Calculated properties

a bilayer of α-In2Se3-type Al2Te3 (fourfold side up) on α-In2Se3-type Al2Te3 (fourfold side down) midway between AbBcA BcAaB and AbBcA CaBbC stacking (stacking order: bottom → top, anions: uppercase) was studied in optB86b-vdW (remark: not checked against measurements; sensitive to the choice of valence shells), where its energy relative to AbBcA BcAaB stacking equals 29.50 meV per unit cell and its interlayer distance between facing atomic planes equals 3.525 Å.